Simulation summary

Within r2SCAN on r2SCAN+rVV10 geometries, intact adsorbed AlMe3 on bare monoclinic HfO2(001) (coverage 0.95 per nm²) (remark: the surface is metastable, as it has a lower form; at best metastable, as a reacted form is lower) is found to have a shift of the vacuum level by the adsorbate (relative to the adsorbate-free surface) of -0.04 eV.
Within r2SCAN on r2SCAN+rVV10 geometries, the adsorbed product of the step Si-H* + Cu(acac)2 → Si-Cu(acac)* + Hacac on Si(100)-(2×1):H with H–Si–Si–H dimers (adsorbate coverage of 0.85 per nm²) (remark: the product may have lower forms) is found to have a shift of the vacuum level by the adsorbate (relative to the adsorbate-free surface) of -0.43 eV.